Computed values

We ran scalar-relativistic ωB97M-V on an isolated neutral Se–Sr atom pair (lowest potential curve found, separated-atom asymptote set to zero) (remark: not checked against measurements) and found that its pair interaction energy at an interatomic distance of 0.7 Å is 641.3 eV, its pair interaction energy at an interatomic distance of 0.8 Å is 393.3 eV, its pair interaction energy at an interatomic distance of 0.9 Å is 254.9 eV, its pair interaction energy at an interatomic distance of 1 Å is 170.1 eV, its pair interaction energy at an interatomic distance of 1.1 Å is 114.9 eV and its pair interaction energy at an interatomic distance of 1.2 Å is 77.67 eV.
When dissociative electron attachment to gas-phase ZnCl(O2CH) forming O2CH⁻ and ZnCl is calculated with r²SCAN-D4//ωB97X-D3(BJ) (remark: not checked against measurements), the thermochemical threshold at 0 K is 0.90 eV.
We ran HSE06 on r²SCAN geometries on an O atom (bonded to 2 In and 2 Zn; 3.02 Å from the defect) at an O vacancy holding one H (charge -1; as H on metal; the missing O was bonded to 3 In and 1 Zn; nearest metals In at 1.7 Å, In at 2.3 Å, In at 2.5 Å, In at 2.5 Å and Zn at 3.5 Å) in amorphous oxide of In and Zn in the atomic ratio 1:1 (remark: such values missed their lab check; a learned potential made the glass; it may ionize in a larger cell; metals trap two of the electrons, and in HSE06 such forms are almost never as stable as charge +1) and found that its ¹⁷O quadrupole coupling C_Q (eQV_zz/h) is 6.77 MHz.
When the (100) surface of brookite (Pbca) TiO2 (long axis a, with water at a chemical potential of -1.0 eV from a free molecule's energy at 0 K, lowest termination found) is calculated with r²SCAN+rVV10 (remark: this method missed its lab check), the surface energy is 1.10 J/m².
We ran RPBE//r²SCAN+rVV10 on the reaction AlCl3* + TMEDA(g) → AlCl3(TMEDA)* (TMEDA = tetramethylethylenediamine) at a top Al atom (originally bonded to 3 O) on bare (0001) face of alpha-phase Al2O3 (cell area 1.37 nm²) (remark: not checked against measurements; a state may be metastable) and found that its reaction energy of ligand uptake is 2.49 eV.
When ring opening of adsorbed cyclo[C(O)CCHCHCCHCHCH2] to CCHCHCCHCHCH2CO* on Rh(211) is calculated with rev-vdW-DF2, the carbon–carbon distance in the transition structure (bond being broken) is 1.84 Å, the modulus of the imaginary harmonic frequency of the transition structure on a rigid slab is 488 cm^-1, the net atomic Bader charges summed over the adsorbate in the transition state is -0.86 e and the ZPE difference between transition state and initial state is -0.05 eV.
When interstitial N in Ta (Im-3m) is calculated with RPBE + defect scattering theory, the residual resistivity increase per at.% of defects, dilute limit is 4.59 μΩ cm per at.%.
When a single Cu adatom at a B step (with a triangular microfacet), with Zn in every second site of its edge, of Cu(111) is calculated with transition-state theory on RPBE with r²SCAN+rVV10's prefactor (remark: the same calculation in r2SCAN+rVV10 missed its lab check on barriers; the added element's arrangement is assumed; only a scale, as the barrier is under 3 kT), the hop frequency per pathway on the terrace at 25 °C is 2.7e+11 s⁻¹, the hop frequency per pathway on the terrace at 100 °C is 4.1e+11 s⁻¹, the hop frequency per pathway on the terrace at 250 °C is 6.4e+11 s⁻¹ and the hop frequency per pathway on the terrace at 400 °C is 8.3e+11 s⁻¹.
We ran optB88-vdW//rev-vdW-DF2 on the reaction of NiCl* with H* forming Ni* and HCl* on Ni(111) (remark: the same calculation in rev-vdW-DF2 missed its lab check; probably too high; only an estimate, as no saddle converged; the top lies below the separated reactants or products) and found that its ETS − EIS, with the reactants adsorbed separately as the initial state is 1.62 eV.
When the reaction O-H* + Ru(EtCp)2 → O-Ru(EtCp)* + EtCpH (Ru(EtCp)2 = bis(ethylcyclopentadienyl)ruthenium) at a full inhibitor layer of 1,3-diisopropylimidazol-2-ylidene (bound by IiPr + H* → C9H17N2*; 0.7 per nm²) on amorphous SiO2 surface bearing 4.1 OH groups per nm² (supercell area of 1.45 nm²) is calculated with r²SCAN+rVV10 (remark: not checked against measurements; one patch of a glass that a learned potential made; the slab has a lower form), the transition-state level, with the zero of energy at the separated reactants is 0.97 eV, the activation energy Ea referenced to the adsorbed state is 1.88 eV, the reaction energy with the products still adsorbed, referenced to the separated reactants is 0.19 eV and the reaction energy from the separated reactants to the separated products is 2.09 eV.
When a magnesium–oxygen divacancy (VMg–VO) in B1 magnesium oxide (energetically preferred configuration in each charge state) is calculated with DD-r²SCAN (remark: not checked against measurements), the E(0/−) - E_VBM is 4.86 eV, the pressure derivative of the (0/-1) level position above the valence-band maximum is -4 meV/GPa and the d[EC − ε(0/-1)]/dP is 68 meV/GPa.
When the aqueous oxidation of the Si-H bond of Si(SiH3)(CH3)(OH)-H (a cluster model of silicon with carbon) by peracetic acid (reactants plus 3 explicit H2O, etchant conc. 1 M, multistep oxidative route) is calculated with r²SCAN-D4/SMD//B3LYP-D4 (remark: this method missed its lab check), the ΔGRC relative to isolated reactants (T = 25 °C) is 17.5 kJ/mol, the G(TS1) − G(separated reactants) for Si–O formation at 25 °C is 87.7 kJ/mol, the ΔGIM relative to the sum of the isolated reactants (adduct intermediate, T = 25 °C) is 72.2 kJ/mol, the ΔG(TS2) vs. separated reactants (H–O forming, Si–H and O–O breaking, 25 °C) is 69.0 kJ/mol and the product-complex free energy at 25 °C, referenced to the free reactants is -431.4 kJ/mol.
We ran B2GP-PLYP-D3(BJ)//ωB97X-D3(BJ) on the gas-phase dissociative ionization e⁻ + Rh(hfac)(CO)2 → Rh(CO)2⁺ + hfac + 2 e⁻ (hfac: hexafluoroacetylacetonato) (remark: not checked against measurements; a ground state's spin is unsure) and found that its thermochemical threshold at 0 K is 12.61 eV.
When surface dissociation of adsorbed B2 to 2 adsorbed B atoms on the silicon-terminated (111) facet of NiSi2 is calculated with harmonic transition-state theory on rev-vdW-DF2 (remark: this method missed its lab check on barriers), the log10 of the rate constant of the forward reaction in s⁻¹ at 200 °C is -3.8, the log10 of the rate constant of the forward reaction in s⁻¹ at 300 °C is -0.9, the log10 of the rate constant of the forward reaction in s⁻¹ at 400 °C is 1.2 and the log10 of the site-normalized backward rate constant in s⁻¹ at unit coverages, 300 °C is 9.0.
When an extra In atom in amorphous SiO2 of ordinary density, built by bond switching (charge 0, mean over cells' lowest sites) is calculated with r2SCAN meta-GGA (remark: this method missed its lab check; the glass is a bond-switching model), the distance between In and the closest atom is 3.02 Å.
We ran r²SCAN + a Boltzmann size-effect model on ε-dititanium nitride (single-crystalline, (001) top surface, in-plane current with I ⟂ [100], specularity parameter p = 0 at all surfaces) (remark: not checked against measurements; its bulk resistivity comes from a calculation that missed its lab check) and found that its square-wire resistivity at 295 K and 5 nm linewidth is 79.2 μΩ cm, its square-wire resistivity at 295 K and 10 nm linewidth is 57.6 μΩ cm and its square-wire resistivity at 295 K and 20 nm linewidth is 47.0 μΩ cm.